{"compound": "TiGa3AlO8", "space_group": "Cm", "method": "GGA-PBEsol", "bulk modulus [GPa]": 164}
{"compound": "Ca2SrTe3", "space_group": "P-3m1", "method": "GAM", "bulk modulus [GPa]": 31}
{"compound": "Ti3VRh2Pt2", "space_group": "Fmmm", "method": "GGA-PBEsol", "remark": "not the ground state; doubtful", "bulk modulus [GPa]": 225}
{"compound": "LaAgCuAl3", "space_group": "P-6m2", "method": "GGA-PBEsol", "bulk modulus [GPa]": 96}
{"compound": "PtCu2In", "space_group": "P4/mmm", "method": "MACE-MPA-0 (machine-learned potential)", "bulk modulus [GPa]": 137}
{"compound": "SnRhSr", "space_group": "P4/nmm", "method": "GGA-PBEsol", "bulk modulus [GPa]": 52}
{"compound": "HgAsP", "space_group": "R3m", "method": "GGA-PBEsol", "bulk modulus [GPa]": 27}
{"compound": "InCd2Ca", "space_group": "Fm-3m", "method": "PET-OMAD-S (machine-learned potential)", "bulk modulus [GPa]": 43}
{"compound": "ordered HfSn0.5Si0.5O4", "space_group": "Cmm2", "method": "GGA-PBEsol", "bulk modulus [GPa]": 225}
{"compound": "GaLa2MgN", "space_group": "P4/mmm", "method": "HSE06 hybrid DFT", "bulk modulus [GPa]": 75}
{"compound": "HfRhBi", "space_group": "F-43m", "method": "r2SCAN meta-GGA", "bulk modulus [GPa]": 140}
{"compound": "Y2SbO2", "space_group": "I4/mmm", "method": "GGA-PBEsol", "bulk modulus [GPa]": 80}
{"compound": "Al5GaN5Sb", "space_group": "R3", "method": "r2SCAN meta-GGA", "bulk modulus [GPa]": 147}
{"compound": "ZrTi3", "space_group": "Pm-3m", "method": "GGA-PBEsol", "bulk modulus [GPa]": 109}
{"compound": "YCoF6", "space_group": "R-3", "method": "MACE-MPA-0 (machine-learned potential)", "bulk modulus [GPa]": 6}
{"compound": "CrTiSi4C6", "space_group": "Pmm2", "method": "GGA-PBEsol", "bulk modulus [GPa]": 200}
{"compound": "In2AuCuTe4", "space_group": "I-4", "method": "SevenNet-0 (machine-learned potential)", "bulk modulus [GPa]": 41}
{"compound": "Sn2Au3AgPd6", "space_group": "Cm", "method": "MACE-MPA-0 (machine-learned potential)", "bulk modulus [GPa]": 128}
{"compound": "BiSrKI6", "space_group": "P312", "method": "GGA-PBEsol", "bulk modulus [GPa]": 10}
{"compound": "ordered Sc0.4Ga0.2Al0.4N", "space_group": "R3m", "method": "SevenNet-0+D3(BJ) (machine-learned potential)", "bulk modulus [GPa]": 239}
{"compound": "HgNaKTe2", "space_group": "I-4m2", "method": "DFT-LDA", "bulk modulus [GPa]": 24}
{"compound": "Li2Cd2BrCl5", "space_group": "P1", "method": "MACE-MPA-0 (machine-learned potential)", "bulk modulus [GPa]": 30}
{"compound": "ordered MoSi0.5Ge0.5", "space_group": "Pmmm", "method": "GGA-PBEsol", "bulk modulus [GPa]": 202}
{"compound": "ordered MoS1.75Te0.25", "space_group": "R3m", "method": "PET-OMat-S (machine-learned potential)", "bulk modulus [GPa]": 64}